Calculated properties

Crystal, Space group, System, Functional, Remark, Result
V3In, Pm-3n, -, revTPSS, -, average DOS within approximately ±0.2 eV of the Fermi level 1.911 states/eV per atom
AlBAsSb, Pmm2, +1.5% uniaxial strain along [001], LDA, -, average DOS within approximately ±0.2 eV of the Fermi level 0.055 states/eV per atom
ZnLaRu2Ge2, P4mm, -, r2SCAN+rVV10, -, average DOS within approximately ±0.2 eV of the Fermi level 0.372 states/eV per atom
BaLuTe2, R-3m, at the lattice parameters of BaLaTe2, r²SCAN, -, average DOS within approximately ±0.2 eV of the Fermi level 0.512 states/eV per atom; average band velocity magnitude at E_F 5.150 10⁵ m/s; free-carrier plasma energy averaged over all directions 3.474 eV; in-plane Drude plasma frequency 3.591 eV; free-carrier plasma energy in the c direction 3.228 eV; direction-averaged ρλ 24.39 10⁻¹⁶ Ω m²
Ti3C2N, P-3m1, at the lattice parameters of Zr3C2N, optB86b-vdW, -, average DOS within approximately ±0.2 eV of the Fermi level 0.323 states/eV per atom
Hg4SeTe3, R-3m, -, LDA (VWN), doubtful, average DOS within approximately ±0.2 eV of the Fermi level 0.523 states/eV per atom
V2AuC, R-3m, -, HISS, -, average DOS within approximately ±0.2 eV of the Fermi level 0.357 states/eV per atom; average band velocity magnitude at E_F 4.878 10⁵ m/s
NaMgAuF6, P312, -, TASK, "doubtful: a missing or small moment may come from starting with too little spin, or none", average DOS within approximately ±0.2 eV of the Fermi level 1.166 states/eV per atom
Ba2GaO4, I4/mmm, -, vdW-DF2, -, average DOS within approximately ±0.2 eV of the Fermi level 1.374 states/eV per atom
Mo3Ag, P2/m, -, WC, -, average DOS within approximately ±0.2 eV of the Fermi level 0.811 states/eV per atom; average band velocity magnitude at E_F 3.867 10⁵ m/s
PbSi3, C2/m, -, r²SCAN, -, average DOS within approximately ±0.2 eV of the Fermi level 0.060 states/eV per atom
CaZnGeH, P4/nmm, -, LDA, -, average DOS within approximately ±0.2 eV of the Fermi level 0.278 states/eV per atom
Au2AgCuIn2, P-4m2, -, optB88-vdW, -, average DOS within approximately ±0.2 eV of the Fermi level 0.375 states/eV per atom
InAlS2, I4/mcm, -, LDA, -, average DOS within approximately ±0.2 eV of the Fermi level 0.071 states/eV per atom
Sr2MnO3, Immm, -, MS1, -, average DOS within approximately ±0.2 eV of the Fermi level 0.131 states/eV per atom; spin polarization ratio near the Fermi energy 11.30 %; maximum site-projected spin moment 3.144 μB
delta′-NbN, -, "(11-20) plane strained biaxially by +1%, remaining dimensions unchanged", HSE06, -, average DOS within approximately ±0.2 eV of the Fermi level 0.129 states/eV per atom; strain energy 5.414 meV/atom; mean in-plane stress (negative in compression) 8.195 GPa